Os on Hf's site in monoclinic HfO2 in P21/c (charge +3, spin 1/2, about C1 symmetry, nucleus: O with 1 Os at 1.84 Å and 2 Hf at 2.31 Å, 1.84 Å from the atom with the most spin) was studied in hybrid DFT (HSE06), where its isotropic part of the ¹⁷O hyperfine tensor equals -8.66 MHz, its ¹⁷O anisotropic hfi parameter (A∥ − a)/2 equals -19.1 MHz, its ¹⁷O nuclear quadrupole coupling e²Qq/h equals -5.94 MHz, its quadrupolar asymmetry parameter η_Q equals 0.49, its ∫(ρ↑ − ρ↓) dV over the atom's Voronoi cell equals 0.107 electrons and its integrated s spin density inside the atomic PAW sphere equals 0.002 electrons.